Simulation summary

Q: What does DFT-r2SCAN give for ordered In0.4Al0.6N (R3m, no. 160) (remark: doubtful)?
A: The lattice thermal conductivity κL along c at 300 K is 35.72 W m⁻¹ K⁻¹.

Task: estimate the DFT-HSE06 result for Mg2YPd2 (I4/mmm).
Answer: lowest Γ-point phonon frequency excluding acoustic modes (imaginary reported as negative) 90.26 cm^-1

Task: estimate the DFT-PBEsol result for the Y-Zr-Fe-Al compound YZrFeAl3 (R3m, no. 160).
Answer: volume 17.5 Å³/atom

Q: What does SevenNet-0 (machine-learned potential) give for ordered Ga0.75Al0.25P0.5Sb0.5 (Cmm2, no. 35) (uniaxial [001] strain of +4.5%, laterally clamped)?
A: The lowest Γ-point phonon frequency excluding acoustic modes (imaginary reported as negative) is 61.50 cm^-1.

Q: What does DFT (LDA) give for PbGe2SeTe2 (P3m1, no. 156)?
A: The average electron effective mass is 0.20 m0.

Q: What does DFT-PBEsol give for the Sr-Cu compound Sr2Cu (I4/mmm, no. 139) (using the Sr2Au cell parameters) (remark: doubtful)?
A: The mean density of states in a window of roughly ±0.2 eV centred on EF is 0.980 states/eV per atom and the ⟨vF⟩ is 3.893 10⁵ m/s.

Task: estimate the DFT-HSE06 result for the Fe-Co-Pt-Ni compound Fe2Co2PtNi (P4/mmm, no. 123).
Answer: lowest Γ-point phonon frequency excluding acoustic modes (imaginary reported as negative) 108.7 cm^-1

Q: What does DFT-r2SCAN give for barium lanthanum tantalum oxide (Ba2LaTaO6) (R-3, no. 148) (+1.2% equibiaxial strain in (10-10))?
A: The volume is 16.3 Å³/atom.

Task: estimate the DFT-HSE06 result for cadmium mercury zinc sulfide (CdHg2Zn3S6) (Pmm2, no. 25) (using the CdHg2Zn3Se6 cell parameters).
Answer: calculated E_gap 1.44 eV

Q: What does Stillinger-Weber (force field) give for ordered HgS0.75Se0.125Te0.125 (R3m, no. 160)?
A: The lowest Γ-point phonon frequency excluding acoustic modes (imaginary reported as negative) is 18.16 cm^-1.

Q: What does DFT (LDA) give for calcium magnesium selenide (CaMgSe2) (R-3m, no. 166)?
A: The average electron effective mass is 0.40 m0.

Q: What does MACE-MPA-0 (machine-learned potential) give for the W-Co compound WCo2 (Cmcm, no. 63)?
A: The volume is 12.1 Å³/atom.

Q: What does DFT-PBEsol give for ordered Mg0.4Cd0.6S0.4Te0.6 (Imm2, no. 44)?
A: The formation enthalpy is -0.67 eV/atom.

Q: What does DFT-PBEsol give for SrErAu2Ga2 (P-3m1)?
A: The formation enthalpy is -0.76 eV/atom.

Task: estimate the DFT-PBEsol result for the Y-Ni-In compound Y2NiIn (P4/mmm, no. 123) (remark: doubtful).
Answer: room-temperature resistivity 26.9 μΩ-cm

Q: What does PET-MAD-S 1.6 (machine-learned potential) give for the V-Au compound V5Au (Cmmm, no. 65)?
A: The lowest Γ-point phonon frequency excluding acoustic modes (imaginary reported as negative) is 112.7 cm^-1.

Task: estimate the DFT-PBEsol result for magnesium tin chloride (MgSnCl6) (R-3, no. 148).
Answer: lowest Γ-point phonon frequency excluding acoustic modes (imaginary reported as negative) 84.82 cm^-1

Q: What does DFT-PBEsol give for the Sc-Cd-Ni compound ScCdNi4 (F-43m, no. 216)?
A: The mean density of states in a window of roughly ±0.2 eV centred on EF is 0.688 states/eV per atom.

Task: estimate the DFT-PBEsol result for Y2Sb (P4/nmm).
Answer: volume 27.2 Å³/atom

Task: estimate the DFT-r2SCAN result for scandium silver fluoride (ScAgF4) (P4/mmm, no. 123).
Answer: formation enthalpy -3.17 eV/atom

Q: What does DFT-r2SCAN give for titanium nickel platinum germanide (Ti2NiPtGe2) (P-4m2, no. 115)?
A: The transverse elastic wave velocity in the polycrystal is 3.038 km s⁻¹ and the Debye temperature derived from elastic moduli is 398.8 K.

Q: What does rVV10 give for LuSbI6 (C2) (remark: without LO-TO splitting)?
A: The ω_max(Γ) is 152 cm^-1.

Task: estimate the vdW-DF3-opt2 result for InSiS3 (P-31m, no. 162).
Answer: formation enthalpy -0.70 eV/atom

Q: What does DFT-PBEsol give for CuAgHgSiSeTe3 (P1, no. 1)?
A: The formation enthalpy is -0.11 eV/atom.